calcium cadmium arsenide (Ca₂CdAs₂) in Cmc2₁, orthorhombic | r2SCAN and r2SCAN+rVV10 | index of refraction for a-polarized light 3.037 | refractive index for light polarized along the b axis 3.082 | refractive index for polarisation parallel to the c-axis 2.990